Calculated properties

r2SCAN run on WP in P-6m2 finished: density of states within about 0.2 eV of the Fermi level = 0.370 states/eV per atom, mean Fermi velocity = 6.924 10⁵ m/s
rev-vdW-DF2 run on AlBAs2 in C2/m finished: density of states within about 0.2 eV of the Fermi level = 0.253 states/eV per atom